Computed values

hybrid DFT (HSE06) predicts that V_O + S near the interface of a-Al2O3 on a-InGaZnO4 (0.4 Å into the amorphous Al2O3 from interface 2) (remark: one site in one model; includes a wider rearrangement of the stack; a lower state of another sort isn't counted; an unsure charge correction; a lower structure may be missing; the defect moves or rebonds away from this site; its depth differs with its charge; not checked against measurements) has an Eb(S) at constant q = +2 (vs. free S atom, Eb > 0 means bound) of 2.63 eV, an energy required to remove the S atom to a free atom, with the Fermi level at the VBM of amorphous InGaZnO4 of 8.81 eV and an energy released on binding a free S atom, with the Fermi level at mid-gap of amorphous InGaZnO4 of 3.56 eV.

r2SCAN ΔSCF on HSE06 geometries gives a Ga atom (bonded to 2 O at 1.83 to 1.85 Å and 2 N at 1.87 to 1.99 Å; bonded to the added N; 1.0 Å into the amorphous InGa3Zn2O8 from the interface) at an O vacancy with 2 N in place of 2 O beside it (charge 0; 0.2 Å into the amorphous InGa3Zn2O8 from the interface) in a stack of amorphous HfO2 on amorphous InGa3Zn2O8 (remark: atoms' shifts narrowly missed their lab check; one small model of the interface; includes a wider rearrangement of the stack; atoms move off their sites) a Ga 2p BE shift vs. the same atom without the defect of -0.42 eV.

collision-limit rate theory on ωB97M-V//ωB97X-D3(BJ) gives the gas-phase formation of Sn(OH)2 and HCl from Sn(OH)Cl and H2O by protonolysis (remark: this method missed its lab check on rates; no saddle was found, and the real rate may be far lower) a base-10 logarithm of an upper limit to the limiting high-pressure rate constant k∞ in cm³ molecule⁻¹ s⁻¹ at 100 °C of -18.7, a base-10 logarithm of an upper limit to the limiting high-pressure rate constant k∞ in cm³ molecule⁻¹ s⁻¹ at 200 °C of -16.8, a base-10 logarithm of an upper limit to the limiting high-pressure rate constant k∞ in cm³ molecule⁻¹ s⁻¹ at 300 °C of -15.5 and a base-10 logarithm of an upper limit to the limiting high-pressure rate constant k∞ in cm³ molecule⁻¹ s⁻¹ at 400 °C of -14.6.

binary-encounter-Bethe (BEB) theory on Hartree-Fock orbitals with an ωB97M-V threshold predicts that gaseous CoCp(C2Me2)(CO) (name: (2-butyne)(carbonyl)(cyclopentadienyl)cobalt) (remark: not checked against measurements; its ionization threshold is unsure) has an electron collisional ionisation rate coefficient in a Maxwellian plasma with kT_e = 2 eV of 1.1e-15 m³/s, an electron collisional ionisation rate coefficient in a Maxwellian plasma with kT_e = 3 eV of 6.3e-15 m³/s, an electron collisional ionisation rate coefficient in a Maxwellian plasma with kT_e = 5 eV of 3.4e-14 m³/s and an electron collisional ionisation rate coefficient in a Maxwellian plasma with kT_e = 10 eV of 1.7e-13 m³/s.

PBEsol ΔSCF on r2SCAN+rVV10 geometries gives a C atom (in C16H40N4Ta, which has no bond to the surface; bonded to N and 3 C) of reacted Ta(NtBu)(NEt2)3 (turned into C16H40N4Ta (with H from the slab, with no bond to the surface)) on Si3N4(0001) (β phase, OH: 6.0 nm⁻², NH: 6.0 nm⁻²) (coverage 0.67 per nm²) (remark: not checked against measurements; the surface is metastable, as it has a lower form; other products may be lower) a core-level C 1s binding-energy shift (relative to C bonded to N and 3 C in gaseous Ta(NtBu)(NEt2)3) of 1.10 eV.

r2SCAN ΔSCF on r2SCAN+rVV10 geometries gives a C atom (in a molecule with no bond to the surface; bonded to O and 3 C) of intact adsorbed tBuOH on am-SiO2 with a surface OH concentration of 4.1 per nm² (coverage 0.69 per nm²) (remark: its lab check passed, but had no case like this; one small patch, and a learned potential made the glass; the surface is metastable, as it has a lower form) a BE(C 1s) relative to E_vac of the surface prior to adsorption (single-line experimental calibration) of 292.33 eV.

DFT (r2SCAN) predicts that N on C's site next to interstitial H in C (Fd-3m) (charge +1, C3v symmetry, atom: the defect's H, with 1 N and 1 C as neighbours) has an on-site force constant along the stiffest axis (all other atoms fixed) of 24.5 eV/Å², an on-site force constant along the intermediate principal axis (all other atoms fixed) of 4.64 eV/Å², an on-site force constant along the softest direction (all other atoms fixed) of 4.60 eV/Å² and a harmonic zero-point energy difference (H minus D) of 86 meV.

DD-PBE0 on HSE06 geometries gives a germanium dopant on an aluminum site next to a germanium dopant on an aluminum site in alpha-aluminum(III) oxide (charge +1, spin 1/2, about C3 symmetry, nucleus: Al with 6 O at 1.83 to 2.00 Å, 3.4 Å from the atom with the most spin, mean of 3 alike) (remark: this charge is never the stable one; the isotropic part lacks core polarization) a ²⁷Al isotropic hyperfine coupling constant of 4.09 MHz and a b(²⁷Al) = (A∥ − A_iso)/2 of 0.79 MHz.

ωB97M-V/SMD//B3LYP-D4 gives the second transition state in the aqueous cleavage of the Ti-N bond of Ti(NH2)3-NHTi(NH2)3 (a cluster model of a nitrogen-rich nitride of Ti) by HF with H3O⁺ (3 further explicit waters, etchant at 1 mol/L, its parts already together, a path on which the metal first binds the new group; at this point: Ti-N breaks) an IAO charge on the central Ti atom of 1.43 e and an intrinsic atomic orbital (IAO) charge of the departing nitrogen of -0.95 e.

RPBE predicts that Ca at the Σ5 (310)[001] symmetric tilt grain boundary in fcc Cu (one solute atom per 0.81 nm²) (remark: only its sign in r2SCAN was checked against measurements) has a Rice-Wang change in work of separation per solute atom, solute left in its as-cleaved position (negative if embrittling) of -0.34 eV.

DFT (r2SCAN) gives a Ga atom (bonded to 4 O; 3.78 Å from the defect) at an O vacancy (charge +2; the missing O was bonded to 4 In; nearest metals In at 2.3 Å, In at 2.4 Å, In at 2.5 Å, In at 2.8 Å and In at 3.0 Å) in indium gallium oxide (amorphous, 2 In per 1 Ga) (remark: not checked against measurements; a learned potential made the glass; without the cell's charged background, about 0.2 eV higher per unit of positive charge; with the core hole its sign may differ) a ΔEB(Ga 1s, initial state) with respect to the pristine-film Ga average of -0.21 eV and a Ga 1s BE shift (initial state only, same atom, defective minus pristine) of 0.17 eV.

hybrid DFT (HSE06) predicts that V_Ga close to the coherent Al0.25Ga0.75N/GaN(0001) heterointerface, Al0.25Ga0.75N strained to GaN (6.1 Å into the Al0.25Ga0.75N from interface 2, the N face, (000-1), of GaN against Al0.25Ga0.75N, at a site bonded to 4 N) (remark: one site in one model) has a total spin magnetisation in charge state -1 of 2 Bohr magnetons, a shortest N···N separation across the vacancy, charge state -1 of 3.47 Å and a peak single-atom spin from Hirshfeld population analysis, on N, in the -1 charge state of 0.73 Bohr magnetons.